{"compound": "Sr2Cu4AlGe3", "space_group": "P-4m2", "method": "DFT-r2SCAN", "remark": "metallic, and in good metals electrons carry most of the heat", "bulk-to-shear modulus ratio": 1.73, "compressional wave velocity [km/s]": 4.78, "transverse wave speed cT [km/s]": 2.73, "average sound velocity [km/s]": 3.03, "θD [K]": 342, "minimum lattice contribution to the thermal conductivity [W m-1 K-1]": 0.82}